Computed values

formula  space group  system  theory  remark  result  measured
Ca3PbN  Pm-3m  -  DFT-r2SCAN  -  atomic volume 23.6 A^3/atom  -
hexagonal Cs₂NbVBr₆  P6̄m2, #187  -  r2SCAN+U+rVV10  -  atomic volume 31.2 A^3/atom  -
monoclinic VSb₂O₅  C2/c, #15  -  DFT-PBE  -  formation energy from the elements -1.67 eV per atom  -
tetragonal BaCuN  I4/mmm, #139  -  DFT-r2SCAN  -  magnetic moment 0.00 μ_B/atom  -
rhombohedral RhO(OH)  R3m, #160  -  DFT-HSE06  -  theoretical bandgap energy 3.10 eV  -
monoclinic FeOF  P2₁/c, #14  -  r2SCAN+U  -  formation energy from the elements -2.10 eV per atom  -
TiGe2O6  C2  -  DFT-HSE06  -  theoretical bandgap energy 6.12 eV  -
tetragonal Rb₄Ni₃Cl₁₀  I4/mmm, #139  -  DFT-r2SCAN  -  atomic volume 24.5 A^3/atom  -
cubic Cs₂AgBiI₆  -  -  DFT-HSE06  -  theoretical bandgap energy 1.46 eV  -
γ-TaON  -  -  DFT-PBE  -  formation energy from the elements -1.90 eV per atom  -
tetragonal Ni₃Ge  I4/mmm, #139  -  DFT-r2SCAN  -  atomic volume 11.0 A^3/atom  -
Mn2O3  C2/c  double counting: following, kelvin: 600  PBEsol+DMFT at 600 K, paramagnetic  -  DMFT gap in the paramagnetic phase 1.4 eV; largest persistent on-site moment along one axis in the paramagnetic DMFT solution 3.9 μB; largest equal-time local moment along one axis in DMFT 3.97 μB  Mn2O3 (ζ, perovskite, P-1): band gap = 0.45 eV (direct)
cubic ScMg₃  Fm3̄m, #225  -  DFT-r2SCAN  -  crystallographic density Dx 2.19 g/cm3; decomposition energy (negative if stable) -8 meV atom⁻¹; atomization energy per atom 2.32 eV per atom; electronic density of states at the Fermi level N(EF) 0.52 per eV per atom  -
tetragonal KInTe₂  I4̄2d, #122  -  DFT-HSE06  -  magnetic moment 0.00 μ_B/atom  -
CsCuF4  I4/mcm  -  DFT-r2SCAN  -  crystallographic density Dx 3.84 g/cm3; decomposition energy (negative if stable) 65 meV atom⁻¹; atomization energy per atom 3.49 eV per atom  -
Mn3CoPd2As3  Amm2  -  DFT-r2SCAN  -  magnetic moment 1.23 μ_B/atom  -
cubic Cd₃PCl₃  Pm3̄m, #221  -  DFT-HSE06  -  theoretical bandgap energy 0.59 eV  Cd3PCl3 (phase not stated): optical gap = 2.7 eV (UV-visible absorption)
monoclinic Cs₇Co₂O₆(O₂)₂  Cm, #8  -  r2SCAN+U  -  crystallographic density Dx 4.57 g/cm3  -
tetragonal USbS  P4/nmm, #129  -  DFT-PBE  -  largest site-resolved magnetic moment 2.27 μB; saturation magnetisation μ_0M_s 0.45 T; magnitude of the spin polarization at the Fermi level 82 %; lowest energy among non-FM spin configurations, referenced to FM 17 meV per magnetic atom  -
cubic NaRh₂O₄  Fd3̄m, #227  -  DFT-r2SCAN  the magnetic order is undecided  largest site-resolved magnetic moment 0.26 μB; saturation magnetisation μ_0M_s 0.14 T; magnitude of the spin polarization at the Fermi level 70 %; lowest energy among non-FM spin configurations, referenced to FM 0.0 meV per magnetic atom  -
orthorhombic Mn₆RhIrN  Pmmm, #47  -  DFT-r2SCAN  the magnetic order is undecided  largest site-resolved magnetic moment 3.76 μB; saturation magnetisation μ_0M_s 0.00 T; magnitude of the spin polarization at the Fermi level 0.0 %; lowest energy among non-FM spin configurations, referenced to FM -322.2 meV per magnetic atom  -
orthorhombic SrLuCuS₃  Cmcm, #63  -  DFT-PBE  -  crystallographic density Dx 5.48 g/cm3; decomposition energy (negative if stable) -46 meV atom⁻¹; atomization energy per atom 4.75 eV per atom  -
hexagonal RbCrI₃  P6₃/mmc, #194  -  DFT-PBE  -  magnetic moment 0.80 μ_B/atom  -
Sc2O2ClF  Pmmn  -  HSE06+D3  -  magnetic moment 0.00 μ_B/atom  -